Computed values

According to r2SCAN+rVV10, CaMgBi2 (space group I4/mmm) has a λ at the reflectance dip of 700 nm and a reflectivity at the bottom of the spectral dip of 27 %.
According to r2SCAN+rVV10, InTe (space group Fm-3m) has a λ at the reflectance dip of 740 nm and a reflectivity at the bottom of the spectral dip of 7 %.
At the r²SCAN level, TiCu₂Zn₃ (space group P4/mmm) shows a λ at the reflectance dip of 440 nm and a reflectivity at the bottom of the spectral dip of 45 %.
According to r²SCAN, Ta₃Ru₂Pt (space group Cmmm) has a λ at the reflectance dip of 670 nm and a reflectivity at the bottom of the spectral dip of 52 %.